With HSE06, we obtain for cubic IrRh3 (#221) (remark: doubtful: it includes the strain energy of another functional's geometry) a formation enthalpy of 0.00 eV/atom.
Calculations on monoclinic Mg6Tl3InGa6 (#5) with vdW-DF2 (remark: doubtful: it includes the strain energy of another functional's geometry) yield a formation enthalpy of 0.09 eV/atom.
Calculations on monoclinic Ta2NbW5 (#10) with HSE06 yield a formation enthalpy of -0.06 eV/atom.
Calculations on rhombohedral Sc4Y4As4Bi3Sb (#160) with r2SCAN+SOC (remark: doubtful: it includes the strain energy of another functional's geometry) yield a formation enthalpy of -1.36 eV/atom.